formula; case; theory; remark; result
amorphous SiO2 with 4.1 OH per nm²; "tetrakis(dimethylamido)molybdenum adsorbed on a full inhibitor layer of acetic acid (bound by AcOH + OH* → C2H3O2* + H2O; 3.4 per nm²), 1.45 nm² cell"; r2SCAN+rVV10; "not checked against measurements; one patch of a glass that a learned potential made; the slab has a lower form"; molecular adsorption energy (negative if bound) -0.75 eV
gas-phase ion-pair production with cation rearrangement (e⁻ + La(CF3)2 → La(CF3)⁺ + CF3⁻ + e⁻); -; PBE0-D3(BJ)//ωB97X-D3(BJ); "not checked against measurements; the neutral has a lower form"; thermochemical threshold energy at 0 K 5.30 eV